Calculated properties

- Hf2Fe3Si4 (Cmce): DFT-r2SCAN nearest-neighbour bond length d(Fe–Si) 2.29 Å, nearest-neighbour bond length d(Hf–Si) 2.73 Å
- trigonal Ba2Sr intermetallic (P-3m1): DFT-r2SCAN shortest Ba–Ba bond length 4.31 Å, shortest Sr–Sr bond length 4.31 Å
- tetragonal La8RuIr5 intermetallic (I-4): DFT-r2SCAN nearest-neighbour bond length d(La–Ru) 2.82 Å, nearest-neighbour bond length d(La–Ir) 2.86 Å
- orthorhombic YNi2Al5 intermetallic (Immm): DFT-r2SCAN nearest-neighbour bond length d(Ni–Al) 2.29 Å, nearest-neighbour bond length d(Y–Ni) 3.10 Å
- NdNi12B6 (Cmc21): DFT-r2SCAN nearest-neighbour bond length d(Ni–B) 1.98 Å, nearest-neighbour bond length d(Nd–B) 3.02 Å
- tetragonal Au12Zn3In intermetallic (P4/mmm): DFT-r2SCAN nearest-neighbour bond length d(Au–Zn) 2.84 Å, shortest Au–Au bond length 2.85 Å, nearest-neighbour bond length d(Au–In) 2.91 Å
- tetragonal LaVSn intermetallic (P4/nmm): DFT-r2SCAN nearest-neighbour bond length d(V–Sn) 2.87 Å, nearest-neighbour bond length d(La–V) 3.26 Å
- rhombohedral rubidium potassium lead iodide (Rb3K3PbI8) (R-3m): r²SCAN+rVV10 nearest-neighbour bond length d(Pb–I) 3.26 Å, nearest-neighbour bond length d(K–I) 3.50 Å, nearest-neighbour bond length d(Rb–I) 3.62 Å
- orthorhombic cesium cobalt iron sulfide (Cs2CoFeS4) (Fddd): r²SCAN+rVV10 nearest-neighbour bond length d(Co–S) 2.20 Å, nearest-neighbour bond length d(Fe–S) 2.22 Å, nearest-neighbour bond length d(Cs–S) 3.53 Å
- orthorhombic aluminum arsenate (AlAsO4) (C222_1): DFT-r2SCAN nearest-neighbour bond length d(As–O) 1.67 Å, nearest-neighbour bond length d(Al–O) 1.75 Å
- RbAcF4 (P4/mmm): DFT-r2SCAN nearest-neighbour bond length d(Ac–F) 2.53 Å, nearest-neighbour bond length d(Rb–F) 2.84 Å
- monoclinic K2TcBr2F4 (C2/m): DFT-r2SCAN nearest-neighbour bond length d(Tc–F) 1.94 Å, nearest-neighbour bond length d(Tc–Br) 2.53 Å, nearest-neighbour bond length d(K–F) 2.72 Å
- NbFeRu2 (Fm-3m): DFT-r2SCAN nearest-neighbour bond length d(Fe–Ru) 2.66 Å, nearest-neighbour bond length d(Nb–Ru) 2.66 Å
- SrCuAl2Si (I4mm): DFT-r2SCAN nearest-neighbour bond length d(Cu–Si) 2.45 Å, nearest-neighbour bond length d(Cu–Al) 2.50 Å, nearest-neighbour bond length d(Sr–Si) 3.15 Å
- orthorhombic zinc manganese scandium sulfide (ZnMnScS4) (Imma): DFT-r2SCAN nearest-neighbour bond length d(Zn–S) 2.34 Å, nearest-neighbour bond length d(Mn–S) 2.41 Å, nearest-neighbour bond length d(Sc–S) 2.55 Å
- triclinic WHBr6 (P-1): r²SCAN+U+rVV10 nearest-neighbour bond length d(H–Br) 1.71 Å, nearest-neighbour bond length d(W–Br) 2.46 Å
- Pd6Au5In (Cmmm): DFT-r2SCAN nearest-neighbour bond length d(Pd–In) 2.77 Å, nearest-neighbour bond length d(Pd–Au) 2.78 Å
- tetragonal NiRh2Pt intermetallic (P4mm): DFT-r2SCAN nearest-neighbour bond length d(Ni–Rh) 2.57 Å, nearest-neighbour bond length d(Ni–Pt) 2.62 Å, shortest Rh–Rh bond length 2.67 Å
- triclinic silver iridium oxide (AgIrO4) (P-1): DFT-r2SCAN shortest O–O bond length 1.41 Å, nearest-neighbour bond length d(Ir–O) 1.82 Å, nearest-neighbour bond length d(Ag–O) 2.21 Å
- monoclinic Ti3Ga7 intermetallic (C2/m): DFT-r2SCAN shortest Ga–Ga bond length 2.65 Å, nearest-neighbour bond length d(Ti–Ga) 2.68 Å
- triclinic C16H14N4O5 (P-1): r²SCAN+rVV10 nearest-neighbour bond length d(H–N) 1.02 Å, nearest-neighbour bond length d(C–H) 1.08 Å, nearest-neighbour bond length d(C–N) 1.16 Å, nearest-neighbour bond length d(C–O) 1.23 Å, nearest-neighbour bond length d(O–N) 1.23 Å, shortest C–C bond length 1.38 Å
- rhombohedral calcium manganese tantalum nitride (Ca3MnTa3N8) (R-3m): DFT-r2SCAN nearest-neighbour bond length d(Mn–N) 2.07 Å, nearest-neighbour bond length d(Ta–N) 2.11 Å, nearest-neighbour bond length d(Ca–N) 2.40 Å
- rhombohedral Ca2SeAt2 (R-3m): r²SCAN+rVV10 nearest-neighbour bond length d(Ca–Se) 3.01 Å, nearest-neighbour bond length d(Ca–At) 3.19 Å
- Ca4AuGa3 (Pmm2): DFT-r2SCAN nearest-neighbour bond length d(Au–Ga) 2.64 Å, shortest Ga–Ga bond length 2.68 Å, nearest-neighbour bond length d(Ca–Au) 3.14 Å, nearest-neighbour bond length d(Ca–Ga) 3.14 Å